Calculated properties

r²SCAN predicts that Rh₆ZnIn₅ (space group Cmmm, orthorhombic) has a spectral reflectance R(λ) at 450 nm of 45 %, a spectral reflectance R(λ) at 550 nm of 51 %, a spectral reflectance R(λ) at 633 nm of 53 % and a spectral reflectance R(λ) at 650 nm of 53 %.
r²SCAN predicts that Ca₂CuAu₄Ge₃ (space group P-4m2, tetragonal) has a spectral reflectance R(λ) at 450 nm of 55 %, a spectral reflectance R(λ) at 550 nm of 54 %, a spectral reflectance R(λ) at 633 nm of 55 % and a spectral reflectance R(λ) at 650 nm of 56 %.
r2SCAN+rVV10 predicts that La₄SbTe₇ (space group P-4m2, tetragonal) has a spectral reflectance R(λ) at 450 nm of 34 %, a spectral reflectance R(λ) at 550 nm of 28 %, a spectral reflectance R(λ) at 633 nm of 25 % and a spectral reflectance R(λ) at 650 nm of 25 %.
r²SCAN gives TiTaMnFe (space group P4mm, tetragonal) a spectral reflectance R(λ) at 450 nm of 60 %, a spectral reflectance R(λ) at 550 nm of 58 %, a spectral reflectance R(λ) at 633 nm of 56 % and a spectral reflectance R(λ) at 650 nm of 56 %.
r²SCAN gives Ti₈PtCu₃ (space group P4/mmm, tetragonal) a spectral reflectance R(λ) at 450 nm of 56 %, a spectral reflectance R(λ) at 550 nm of 62 %, a spectral reflectance R(λ) at 633 nm of 61 % and a spectral reflectance R(λ) at 650 nm of 61 %.
r²SCAN gives Au₈In (space group I4/mmm, tetragonal) a spectral reflectance R(λ) at 450 nm of 48 %, a spectral reflectance R(λ) at 550 nm of 61 %, a spectral reflectance R(λ) at 633 nm of 86 % and a spectral reflectance R(λ) at 650 nm of 88 %.
r²SCAN predicts that La₆AuZn₅ (space group Immm, orthorhombic) has a spectral reflectance R(λ) at 450 nm of 62 %, a spectral reflectance R(λ) at 550 nm of 64 %, a spectral reflectance R(λ) at 633 nm of 58 % and a spectral reflectance R(λ) at 650 nm of 58 %.
r²SCAN predicts that Mg₃Ag₄Zn₄ (space group I4/mmm, tetragonal) has a spectral reflectance R(λ) at 450 nm of 70 %, a spectral reflectance R(λ) at 550 nm of 68 %, a spectral reflectance R(λ) at 633 nm of 67 % and a spectral reflectance R(λ) at 650 nm of 67 %.
r²SCAN gives Ti2Ru (space group I4/mmm) a spectral reflectance R(λ) at 450 nm of 60 %, a spectral reflectance R(λ) at 550 nm of 58 %, a spectral reflectance R(λ) at 633 nm of 58 % and a spectral reflectance R(λ) at 650 nm of 57 %.
r²SCAN predicts that CeCoPH (space group P4/nmm, tetragonal) has a spectral reflectance R(λ) at 450 nm of 38 %, a spectral reflectance R(λ) at 550 nm of 51 %, a spectral reflectance R(λ) at 633 nm of 50 % and a spectral reflectance R(λ) at 650 nm of 49 %.
r²SCAN gives Pd₅Au₂Bi (space group I4/mmm, tetragonal) a spectral reflectance R(λ) at 450 nm of 57 %, a spectral reflectance R(λ) at 550 nm of 63 %, a spectral reflectance R(λ) at 633 nm of 64 % and a spectral reflectance R(λ) at 650 nm of 64 %.
r²SCAN predicts that Sr₂ZrPd₃Sb₄ (space group P-4m2, tetragonal) has a spectral reflectance R(λ) at 450 nm of 38 %, a spectral reflectance R(λ) at 550 nm of 40 %, a spectral reflectance R(λ) at 633 nm of 39 % and a spectral reflectance R(λ) at 650 nm of 41 %.
r²SCAN predicts that Ni₄Ag₂Si₇ (space group C2/m, monoclinic) has a spectral reflectance R(λ) at 450 nm of 49 %, a spectral reflectance R(λ) at 550 nm of 53 %, a spectral reflectance R(λ) at 633 nm of 50 % and a spectral reflectance R(λ) at 650 nm of 50 %.
r²SCAN predicts that Zr₂Pt₉In (space group P4/mmm, tetragonal) has a spectral reflectance R(λ) at 450 nm of 60 %, a spectral reflectance R(λ) at 550 nm of 60 %, a spectral reflectance R(λ) at 633 nm of 61 % and a spectral reflectance R(λ) at 650 nm of 61 %.
r²SCAN predicts that MgPd3Sn (space group C2/c) has a spectral reflectance R(λ) at 450 nm of 41 %, a spectral reflectance R(λ) at 550 nm of 53 %, a spectral reflectance R(λ) at 633 nm of 64 % and a spectral reflectance R(λ) at 650 nm of 65 %.
r²SCAN gives VMoCr₂ (space group P4/mmm, tetragonal) a spectral reflectance R(λ) at 450 nm of 59 %, a spectral reflectance R(λ) at 550 nm of 60 %, a spectral reflectance R(λ) at 633 nm of 58 % and a spectral reflectance R(λ) at 650 nm of 58 %.